DFT results

With RPBE//r²SCAN+rVV10, we obtain for the etch step (*O)SiF3 + HF(g) + NH3(g) → *OH + NH3(g) + SiF4(g) (HF breaking the last Si-O back bond, with NH3 as the proton's relay; once the site has reacted with 2 HF) on α-cristobalite SiO2(101) with 4.9 NH2 per 100 Å² (simulation cell of 1.63 nm²) (remark: r2SCAN+rVV10 missed its lab check on barriers; a better way to the gas may need less; the surface is metastable, as it has a lower form) an effective barrier (largest energy rise from an earlier to a later state along the pathway, including desorption) of 0.72 eV.